{"formula": "AuAg", "sg": "Pmmn", "xc": "PET-OMAD-S (machine-learned potential)", "energy of formation [eV per atom]": -0.03, "measured": "Ag0.5Au0.5 (alloy, Fm-3m): formation enthalpy -0.95 kcal/mol (solid solution)"}
{"formula": "InGaPAs", "sg": "P3m1", "case": "+0.8% (10-10) biaxial strain", "xc": "GFN1-xTB (tight binding)", "remark": "without LO-TO splitting", "top optical phonon [cm⁻¹]": 370}